DFT results

1. solid Ir(thd)3, molecular crystal, space group C2/c, 4 formula units per primitive cell, hypothetical packing copied from the Sc analogue, an ordered model of a disordered crystal: rev-vdW-DF2 mean Ir-O bond length 2.016 Å, closest intermolecular C···H contact 2.67 Å, shortest H···H contact between neighboring molecules 2.14 Å, shortest C···C contact between neighboring molecules 3.42 Å